First-principles data

When In$_{4}$HfSe$_{2}$S$_{6}$ [R3m] is calculated with r2SCAN+rVV10, the density is 5.24 g/cm³, the energy above competing phases is 36 meV/atom and the cohesive energy is 4.11 eV/atom.
When Ga$_{4}$O$_{5}$ [C2/c] is calculated with HSE06 hybrid DFT, the calculated band gap is 3.7 eV.
When Ta2Te2O9 [Pbcn] is calculated with r2SCAN meta-GGA, the hole self-trapping energy is 0.63 eV and the depth of the self-trapped hole's level is 1.71 eV.
We ran r2SCAN meta-GGA on Sc$_{3}$TlSb$_{2}$Te$_{2}$ [R$\bar{3}$m] and found that its density is 6.11 g/cm³, its energy above competing phases is 5 meV/atom, its cohesive energy is 4.07 eV/atom and its states at Fermi level is 0.14 per eV per atom.
When SnHPO$_{3}$ [Cc] is calculated with r2SCAN meta-GGA, the energy of formation is -1.6 eV/atom.
We ran r2SCAN meta-GGA on KIr$_{3}$O$_{6}$ [Cmcm] and found that its density is 7.56 g/cm³, its energy above competing phases is 96 meV/atom, its cohesive energy is 4.87 eV/atom and its states at Fermi level is 0.78 per eV per atom.
When a (101)-oriented surface of chalcopyrite CuAlTe$_{2}$ is calculated with r2SCAN+rVV10, the surface energy is 0.6 J/m2.
When a (110)-oriented surface of epsilon-FeSi (NSP calculation) is calculated with DFT (PBEsol), the surface energy is 2.8 J/m2.
We ran r2SCAN meta-GGA on LiCu$_{5}$Pt$_{6}$O$_{12}$ [P2/m] and found that its energy of formation is -0.8 eV/atom.
We ran r2SCAN meta-GGA on CaBAsO$_{5}$ [P2$_{1}$/c] and found that its shear modulus is 56 GPa and its Young's modulus is 142 GPa.
We ran r2SCAN meta-GGA on CsSc$_{10}$Te$_{12}$ [P2/m] and found that its energy of formation is -1.4 eV/atom.
We ran r2SCAN+rVV10 on LiCa$_{2}$Cl$_{5}$ [P$\bar{1}$] and found that its volume is 26 Å³/atom.